DFT results

[HSE06 hybrid DFT] Sc₂NO in R-3m, tungsten at the scandium position, on 1 of 26 sublattice sites: substitution energy E_sub = 4.57 eV
[r2SCAN meta-GGA] Ta₂S₃ in P6₃22, niobium at the tantalum position (site 1 of 3), on 1 of 24 sublattice sites: substitution energy E_sub = -0.26 eV
[MACE-MPA-0 (machine-learned potential)] B2 PdCu in Pm-3m, Na substituting for Cu, 1 in 16: substitution energy E_sub = 0.54 eV
[r2SCAN+SOC] HfNi₂ZnAl₄ in I4/mmm, tantalum at the hafnium position, on 1 of 4 sublattice sites (remark: doubtful: it includes the strain energy of another functional's geometry): substitution energy E_sub = 0.40 eV
[DFT (PBEsol)] Mn3B2O6 in Pnnm, N substituting for O (site 2 of 2), 1 in 24 (remark: not the ground state): substitution energy E_sub = 2.81 eV
[r2SCAN meta-GGA] Y5SnS4 in I4/m, Se substituting for S, 1 in 12: substitution energy E_sub = 0.43 eV
[HSE06 hybrid DFT] Zr₂MoCu in Fm-3m, vanadium at the molybdenum position, on 1 of 8 sublattice sites (remark: doubtful): substitution energy E_sub = -0.42 eV
[PET-OMat-S (machine-learned potential)] V₃RuNi₃Si₅ in R3m, niobium at the vanadium position (site 2 of 3), on 1 of 9 sublattice sites: substitution energy E_sub = 0.03 eV
[r2SCAN meta-GGA] Y₆Ge₂SbSe₃ in P-1, sulfur at the selenium position (site 2 of 2), on 1 of 12 sublattice sites: substitution energy E_sub = -0.19 eV
[r2SCAN meta-GGA] NaScP₂S₆ in Fdd2, iodine at the sulfur position (site 2 of 3), on 1 of 24 sublattice sites: substitution energy E_sub = 1.14 eV
[optB88-vdW] orthorhombic perovskite strontium zirconium trioxide in Pnma, indium at the zirconium position, on 1 of 8 sublattice sites (remark: doubtful: it includes the strain energy of another functional's geometry): substitution energy E_sub = 8.21 eV
[HSE06 hybrid DFT] BaSn₂Ge₂ in I4/mmm, calcium at the barium position, on 1 of 5 sublattice sites (remark: doubtful): substitution energy E_sub = 1.07 eV
[DFT-LDA] Ti2Co in Fd-3m, Mg substituting for Ti (6-fold site), 1 in 16 (remark: doubtful: it includes the strain energy of another functional's geometry): substitution energy E_sub = 1.11 eV
[HSE06 hybrid DFT] ZrPd₃Ge₂ in Pmc2₁, titanium at the zirconium position, on 1 of 4 sublattice sites: substitution energy E_sub = 0.64 eV
[MACE-MPA-0+D3(BJ) (machine-learned potential)] strontium orthogermanate in P2₁/c, bismuth at the strontium position (8-fold site), on 1 of 8 sublattice sites: substitution energy E_sub = 5.20 eV
[MACE-MPA-0 (machine-learned potential)] TiTa₂NbCo₈ in Cm, hafnium at the tantalum position (next to 12 Co, 3 Ta and 1 Ti), on 1 of 6 sublattice sites: substitution energy E_sub = -0.39 eV
[HSE06 hybrid DFT] ordered GaAs₀.₆₂₅Sb₀.₃₇₅ in Pmm2, tellurium at the arsenic position (site 1 of 4), on 1 of 10 sublattice sites (remark: doubtful: it includes the strain energy of another functional's geometry): substitution energy E_sub = 0.94 eV
[BEEF-vdW] Ni6CuIn5 in P-6m2, Cd substituting for In (site 2 of 4), 1 in 15: substitution energy E_sub = 0.34 eV
[DFT-LDA] AlAsSiS, In substituting for Al in a sheet, 1 in 12 (remark: doubtful: it includes the strain energy of another functional's geometry): substitution energy E_sub = 0.81 eV
[r2SCAN meta-GGA] YSc₄In₃N₈ in Pm, oxygen at the nitrogen position (site 5 of 8), on 1 of 16 sublattice sites: substitution energy E_sub = -2.33 eV
[HSE06 hybrid DFT] NbMoSn₂S₈ in Pmm2, gallium at the tin position (site 2 of 2), on 1 of 4 sublattice sites (remark: doubtful: it includes the strain energy of another functional's geometry): substitution energy E_sub = 0.42 eV
[r2SCAN+D3(BJ)] ordered ZnS₀.₂₅Se₀.₂₅Te₀.₅ in R3m, antimony at the zinc position (next to 3 S and 1 Te), on 1 of 16 sublattice sites: substitution energy E_sub = 2.60 eV
[SevenNet-l3i5 (machine-learned potential)] Mg₂HfCu₉ in R-3m, platinum at the copper position (site 1 of 3), on 1 of 36 sublattice sites: substitution energy E_sub = -1.15 eV
[HSE06 hybrid DFT] Rb₂CrH₅ in P4/mmm, cadmium at the chromium position, on 1 of 4 sublattice sites (remark: not the ground state): substitution energy E_sub = 2.28 eV
[optB88-vdW] hafnium lead carbide MAX phase, silicon at the carbon position, on 1 of 8 sublattice sites (remark: doubtful: it includes the strain energy of another functional's geometry): substitution energy E_sub = 2.51 eV
[WC] In3Bi3S8 in R-3m, Cd substituting for In (6-fold site), 1 in 6 (remark: doubtful: it includes the strain energy of another functional's geometry): substitution energy E_sub = -0.20 eV
[PET-OMat-S (machine-learned potential)] Mg₂Zn₃Ga₄ in Fmmm, copper at the gallium position, on 1 of 16 sublattice sites: substitution energy E_sub = -0.07 eV
[DFT (PBEsol)] ZrGa2-type TiAl₂, sodium at the titanium position, on 1 of 12 sublattice sites: substitution energy E_sub = 2.54 eV
[vdW-DF3-opt1] ordered LiBa₀.₅Ca₀.₅P in P-3m1, strontium at the barium position, on 1 of 4 sublattice sites: substitution energy E_sub = -0.06 eV
[r2SCAN meta-GGA] chalcopyrite copper indium ditelluride, germanium at the copper position, on 1 of 8 sublattice sites: substitution energy E_sub = 2.14 eV
[PET-OMat-S (machine-learned potential)] Cu₂CdGeS₃Se in Cm, sodium at the cadmium position, on 1 of 4 sublattice sites: substitution energy E_sub = -0.71 eV
[DFT (PBEsol)] SnGe₁₁ in C2, antimony at the germanium position (site 4 of 6), on 1 of 22 sublattice sites: substitution energy E_sub = 0.29 eV